Calculated properties

Q: What does r²SCAN+rVV10 give for a perovskite SrTiO3 supercell of 8 formula units with 1 Sr replaced by La and another 1 by Na (space group C2, fully optimized lattice, most stable atomic arrangement found) (remark: not checked against measurements)?
A: The ECN of Na is 10.8, the maximum sodium offset with respect to its site in the ideal structure is 0.06 Å, the average distance from La to its bonded neighbors is 2.659 Å, the min. La bond length is 2.570 Å, the ECN of La is 11.0 and the maximum lanthanum offset with respect to its site in the ideal structure is 0.03 Å.